r2SCAN on HSE06 geometries gives the N–Ti complex (N(O)–Ti(In)) in bixbyite diindium trioxide (charge +3, spin 1/2, on the In site with 6 O at a mean 2.19 Å, about C1 symmetry, nucleus: Ti with 5 O at 1.94 to 2.00 Å and 1 N at 1.97 Å, part of the defect, 1.97 Å from the atom with the most spin) an atomic spin population (Voronoi partitioning) of -0.022 electrons.